{"formula": "TlSiS3", "sg": "P-31m", "xc": "DFT-LDA", "cell volume per atom [Å³/atom]": 21}
{"formula": "manganese cobalt fluoride MnCoF6", "sg": "R-3", "xc": "r2SCAN meta-GGA", "remark": "not the ground state", "net spin moment [μB/atom]": 0.8}
{"formula": "Mo-Co-Cu compound Mo6CoCu", "sg": "Pm-3", "xc": "HSE06 hybrid DFT", "DOS near E_F (about ±0.2 eV) [states/eV per atom]": 0.638, "spin polarization near E_F [%]": -0.47}
{"formula": "ordered In0.5Al0.5P0.25As0.75", "sg": "R3m", "xc": "DFT-LDA", "cell volume per atom [Å³/atom]": 24}
{"formula": "ordered CaC2N2Se0.5S1.5", "sg": "P1", "xc": "BLYP", "remark": "doubtful: it includes the strain energy of another functional's geometry", "formation energy per atom [eV/atom]": -0.6}
{"formula": "CuCrSe2", "sg": "R3m", "xc": "PBEsol+DMFT", "calculated bandgap [eV]": 0.0}
{"formula": "Rb2HCl", "sg": "P4/mmm", "xc": "r2SCAN0", "remark": "doubtful: it includes the strain energy of another functional's geometry", "E_mix (ref. RbCl and RbH, both Fm-3m) [meV atom⁻¹]": 26.06}
{"formula": "ZrMoSe3Te", "sg": "P3m1", "case": "at 2 GPa", "xc": "r2SCAN+rVV10", "DOS near E_F (about ±0.2 eV) [states/eV per atom]": 0.372}
{"formula": "rock-salt InP", "case": "-1.5% uniaxial strain along [111]", "xc": "HSE06 hybrid DFT", "DOS near E_F (about ±0.2 eV) [states/eV per atom]": 0.436, "avg. Fermi velocity v_F [10⁵ m/s]": 7.687, "E(ε) − E(0) [meV atom⁻¹]": 1.146, "uniaxial stress (tension positive) [GPa]": -1.332}
{"formula": "NaAlSnTeSe3", "sg": "P1", "case": "at 4 GPa", "xc": "DFT (PBEsol)", "static dielectric constant κ": 12}
{"formula": "Ba2SiGeO6", "sg": "P21", "xc": "vdW-DF2", "cell volume per atom [Å³/atom]": 18}
{"formula": "CdZn2STe2", "sg": "C222", "xc": "DFT (PBEsol)", "formation energy per atom [eV/atom]": -0.3}
{"formula": "barium gadolinium oxide BaGd2O3", "sg": "P-3m1", "xc": "AM05+U+SOC", "remark": "not the ground state", "net spin moment [μB/atom]": 2.4}
{"formula": "Co-Rh compound Co4Rh", "sg": "I4/m", "case": "-1% biaxial strain in the (001) plane", "xc": "DFT-LDA", "net spin moment [μB/atom]": 1.4}
{"formula": "ordered TiSiTe0.5Se0.5", "sg": "P4mm", "case": "on the lattice of Zr2Si2TeSe", "xc": "LDA+SOC", "remark": "doubtful: a control may not isolate what it is meant to, or may not be quite as described", "DOS near E_F (about ±0.2 eV) [states/eV per atom]": 0.258}
{"formula": "tetragonal copper nitroprusside (FeCuC5N6O)", "case": "+2.4% biaxial strain in the (001) plane", "xc": "DFT (PBEsol)", "cell volume per atom [Å³/atom]": 20}
{"formula": "SrPb2SnO", "sg": "P4/mmm", "case": "on the lattice of Ba2SrSnO", "xc": "r2SCAN meta-GGA", "average nearest-neighbour interatomic distance [Å]": 2.894, "average distance from the Pb site to its 2 nearest neighbors [Å]": 2.715}
{"formula": "ordered Ga0.5Al0.5As0.5Sb0.5", "sg": "P3m1", "xc": "PET-OMAD-S (machine-learned potential)", "lowest q = 0 optical phonon frequency ν_opt (minus sign if imaginary) [cm⁻¹]": 36.18, "lattice thermal conductivity (κ_xx + κ_yy + κ_zz)/3 at 300 K [W m⁻¹ K⁻¹]": 14.72, "lattice thermal conductivity perpendicular to the c axis at 300 K [W m⁻¹ K⁻¹]": 17.07, "c-axis lattice thermal conductivity at 300 K [W m⁻¹ K⁻¹]": 10.03, "isotropic average of the lattice thermal conductivity tensor at 300 K in the absence of isotopic disorder [W m⁻¹ K⁻¹]": 14.92}
{"formula": "BaMgAu2V2O8", "sg": "P-3", "xc": "DFT (PBEsol)", "lowest q = 0 optical phonon frequency ν_opt (minus sign if imaginary) [cm⁻¹]": -35.74, "orientationally averaged electronic relative permittivity ε_r,∞": 5.880, "long-wavelength index of refraction (isotropic average)": 2.425, "signed birefringence (n_ε − n_ω)": -0.193}
{"formula": "calcium mercury iodide CaHgI2", "sg": "R-3m", "xc": "r2SCAN meta-GGA", "electron effective mass [m₀]": 0.92}
{"formula": "YGe2TaO8", "sg": "I-4", "xc": "r2SCAN meta-GGA", "calculated bandgap [eV]": 4.0}
{"formula": "strontium aluminum niobium oxide Sr2AlNbO6", "sg": "I4/m", "xc": "HSE06 hybrid DFT", "remark": "doubtful", "cell volume per atom [Å³/atom]": 12}
{"formula": "ordered In0.5Ga0.5S", "sg": "Cm", "case": "on the lattice of InGaSe2", "xc": "HSE06+D3(BJ)", "calculated bandgap [eV]": 2.1}
{"formula": "V-W-Rh compound V2WRh", "sg": "P4/mmm", "xc": "OFR2", "formation energy per atom [eV/atom]": -0.2}